Calculated properties

Crystal  Space group  Method  Manganese 3d occupation number per atom  Occupied Mn 3d band center relative to the Fermi level [eV]  Gallium 4s occupation number per atom  Occupied Ga 4s band center relative to the Fermi level [eV]  Gallium 4p occupation number per atom  Occupied Ga 4p band center relative to the Fermi level [eV]
Mn-Ga-Al compound Mn2GaAl  P4/mmm  r2SCAN  5.8  -2.45  1.1  -7.34  2.6  -3.71